Simulation summary

## AuAgCl6 (P312), +0.75% biaxial strain in the (0001) plane
HSE06 results
strain normal to the (0001) plane: -0.561 %